Computed values

We ran RPBE ΔSCF on r2SCAN+rVV10 geometries on a surface Ti atom (bonded to 5 N, and to C of the adsorbate; level with the adsorbate-free surface's top heavy atom; one of 2 alike) beside intact adsorbed thiophene on pristine TiN (100) facet (surface concentration Γ = 0.86 nm⁻²) (remark: its lab check passed, but had no case like this) and found that its Ti 2p3/2 chemical shift referenced to the substrate's own Ti 2p3/2 line is 0.20 eV.
When a surface Ti atom (bonded to H and 7 Si, and to C and Ga of the adsorbate; level with the adsorbate-free surface's top heavy atom) beside reacted GaMe3 (split into C2H6Ga (on Si and Ti) and CH3 (on Si and Ti)) on bare TiSi₂ (001) substrate (C54 phase) (surface concentration Γ = 0.64 nm⁻²) is calculated with PBEsol ΔSCF on r2SCAN+rVV10 geometries (remark: its lab check passed, but had no case like this; the thin slab distorts; the surface is metastable, as it has a lower form; other products may be lower), the Ti 2p3/2 chemical shift referenced to the substrate's own Ti 2p3/2 line is 0.46 eV.